compound  case  method  remark  surface excess stress per side of the slab, parallel to the 7.17 Å cell axis (negative if compressive) [N/m]  excess stress per surface transverse to the 7.17 Å cell edge (positive values tensile) [N/m]  per-face excess shear stress magnitude along the 7.17 Å cell vector [N/m]
a free-standing (111) film of 5 cation layers cut from polar orthorhombic (Pca21) ZrO2  polar axis c, with 4 × (O added as a peroxide) on each face per 46 Å² cell  r²SCAN+rVV10  not checked against measurements; includes the effect of the field from its faces' net charge  -0.63  -1.16  0.53